With optB88-vdW//rev-vdW-DF2, we obtain for the elementary step SiHI2* → SiHI* + I* on the Si-terminated (210) surface of TiSi (cell with b < c < a) (remark: the same calculation in rev-vdW-DF2 missed its lab check; a bond is so stretched that an adsorbate may be little more than its pieces; the path may not begin at the reactant's pose) an activation barrier from the adsorbed reactant of 0.12 eV.

Calculations on C5H6(ad) → C5H5(ad) + H(ad) on the (110) facet of W with RPBE//rev-vdW-DF2 yield an activation barrier from the adsorbed reactant of 0.29 eV and an energy of the transition state relative to the gas-phase reactant of -0.95 eV.

With RPBE//rev-vdW-DF2, we obtain for decomposition of adsorbed SiCl(CH3)3 to adsorbed SiCl(CH3)2 and adsorbed CH3 on the Co(0001) surface (remark: the path may rise further; only an estimate, as no saddle converged; further bonds break past the saddle; the reactant is unbound in this method, so this means little) an activation barrier from the adsorbed reactant of 1.62 eV.

With optB88-vdW//rev-vdW-DF2, we obtain for HCOOH* dissociation to COOH* + H* on CH2CHCH2/Rh(111) with 3.0 CH2CHCH2 species/nm² (A = 1.01 nm²) (remark: the same calculation in rev-vdW-DF2 missed its lab check on clean surfaces' barriers) an activation barrier from the adsorbed reactant of 0.31 eV and a reverse activation barrier from the separately adsorbed products of 1.01 eV.